DFT results

compound	space group	case	functional	remark	result	measured
cubic Rh<sub>7</sub>Mn	#225	-	SevenNet-l3i5 (machine-learned potential)	-	volume 14.1 Å³/atom	-
tetragonal GaCd<sub>2</sub>LiS<sub>4</sub>	#121	-	MACE-MPA-0+D3(BJ) (machine-learned potential)	-	lowest optical phonon at the zone centre (negative if imaginary) 59.44 cm⁻¹	-
C	C2/m	+0.5% uniaxial strain along [100]	MEAM (force field)	doubtful: it relaxed to a cell whose proportions differ from the given one's by over 8%	energy relative to the unstrained cell 0.079 meV/atom; uniaxial stress, positive in tension 0.944 GPa	-
PdIn	Pm-3m	-3% biaxial strain in the (111) plane	mTASK	-	density of states within about 0.2 eV of the Fermi level 0.286 states/eV per atom; mean Fermi velocity 12.32 10⁵ m/s	-
cubic HgTe (mercury(II) telluride)	#216	-	PBEsol	-	longitudinal speed of sound in a polycrystal 2.787 km/s; transverse speed of sound in a polycrystal 1.348 km/s; elastic Debye temperature 138.5 K	longitudinal speed of sound = 2.76 km/s (298 K), Debye temperature = 141.5 K
Mg2BeCd2HgSe6	Pm	-	SCAN	-	hole mass (harmonic mean over directions) 0.356 m_e	-
cubic Cu<sub>3</sub>SrO<sub>4</sub>	#223	-	BEEF-vdW	-	density of states within about 0.4 eV of the Fermi level 0.424 states/eV per atom	-
tetragonal BiGd<sub>2</sub>O<sub>2</sub>	#139	+4.5% shear strain between [100] and [001]	PBEsol+U+SOC	-	net magnetic moment 2.79 μB/atom	-
double perovskite strontium copper tungstate	-	+1.5% biaxial strain in the (100) plane	TPSS	-	density of states within about 0.2 eV of the Fermi level 0.299 states/eV per atom	-
CoSnO3	R-3	-1% uniaxial strain along [0001]	rigid-ion Morse (force field)	-	energy relative to the unstrained cell 0.702 meV/atom; uniaxial stress, positive in tension -1.910 GPa	-
monoclinic Sn<sub>2</sub>Cd<sub>2</sub>S<sub>3</sub>Te	#8	on the lattice of Pb2Sn2S3Te	HSE06	-	onset of strong absorption (10 per μm) 1.719 eV; reflectance at 589 nm 50.20 %; refractive index at 589 nm 4.966; extinction coefficient at 589 nm 2.072; refractive index at 193 nm 1.287; extinction coefficient at 193 nm 1.864	-
orthorhombic AlGa<sub>4</sub>P<sub>3</sub>As<sub>2</sub>	#44	-	GFN1-xTB (tight binding)	-	shear modulus (Hill average) 35.51 GPa; Young's modulus (Hill average) 90.01 GPa; Poisson's ratio (Hill average) 0.268; Vickers hardness (empirical estimate) 5.361 GPa; longitudinal speed of sound in a polycrystal 5.283 km/s; transverse speed of sound in a polycrystal 2.976 km/s	-
monoclinic AuAgK<sub>2</sub>Rb<sub>2</sub>P<sub>2</sub>	#6	-1.5% biaxial strain in the (010) plane	HSE06	-	longest distance from Ag to its first shell of neighbours 2.447 Å; strain normal to the (010) plane 1.456 %	-
tetragonal Al<sub>4</sub>IrCaSi<sub>2</sub>	#123	-	PBEsol	-	calculated band gap 0.00 eV	-
rhombohedral Al<sub>7</sub>Mo<sub>6</sub>	#166	-2% uniaxial strain along [0001]	r2SCAN	-	volume 14.6 Å³/atom	-
hexagonal SnTi<sub>2</sub>N	#194	-	r2SCAN	-	formation energy -1.18 eV/atom	-